DFT results

According to PBEsol, ordered Co2Ge0.5Si0.5 (space group Pmn21) has a volume of 10.6 Å³/atom.